First-principles data

At the DFT (PBEsol) level, Au3InSb (P2/m) (+1.5% uniaxial strain along [001]) shows a lattice constant a of 5.860 Å, a lattice constant b of 4.756 Å, a lattice constant c of 7.767 Å, a density of 12.70 g/cm³, a mean distance to the nearest neighbour of 2.771 Å and a shortest distance from In to its first shell of neighbours of 2.728 Å.
According to DFT (PBEsol), MoTiTe4 (P4/mmm) (+0.75% biaxial strain in the (001) plane) has a density of states within about 0.2 eV of the Fermi level of 1.112 states/eV per atom, a spin polarisation near the Fermi level of 4.69 %, a largest spin moment on one atom of 1.264 μB, an energy relative to the unstrained cell of 0.504 meV/atom and a mean in-plane stress, positive in tension of 0.569 GPa.
According to revPBE+D3, tetragonal InLiO (indium lithium oxide) (P4/mmm) has a density of states within about 0.4 eV of the Fermi level of 0.152 states/eV per atom.
According to WC, NaAgAs (P63/mmc) has a theoretical band gap of 0.0 eV.